Calculated properties

r2SCAN gives Ni_Cu at the ISF on the (111) plane in Cu [Fm-3m, no. 225] (remark: this method missed its lab check) a change in the fault energy per 1% of sites (estimated for a dilute random solution) of 1.2 mJ/m².

r2SCAN gives Ta on Pt's site at the intrinsic stacking fault on (111) in Pt [Fm-3m] (remark: this method missed its lab check) a change in the fault energy per 1% of sites (estimated for a dilute random solution) of -8.0 mJ/m².

r2SCAN (VASP) gives Os_Ru at the ISF on the (111) plane in Ru [Fm-3m, no. 225] (remark: this method missed its lab check; no larger than its uncertainty) a change in the fault energy per 1% of sites (estimated for a dilute random solution) of -0.3 mJ/m².